{"formula": "Mn_Ru substitution at the Σ3 (111)[11̄0] STGB in CsCl-type RuAl", "case": "1.62 solute atoms per nm²", "xc": "DFT-r2SCAN", "minimum Mn-Ru distance [Å]": 2.33, "minimum Mn-Al distance [Å]": 2.54, "Bader charge of the Mn solute [e]": 0.04, "additional expansion perpendicular to the boundary plane vs. the clean boundary [Å]": -0.01, "local magnetic moment on the Mn solute [μB]": 3.08}
{"formula": "Mn at the symmetric tilt GB in hcp Ru with boundary plane (112̄3) and tilt axis [11̄00]", "case": "substituting for Ru, 3.63 solute atoms per nm²", "xc": "DFT-r2SCAN", "minimum Mn-Ru distance [Å]": 2.63, "Bader charge of the Mn solute [e]": 0.77, "additional expansion perpendicular to the boundary plane vs. the clean boundary [Å]": 0.00, "local magnetic moment on the Mn solute [μB]": 3.65}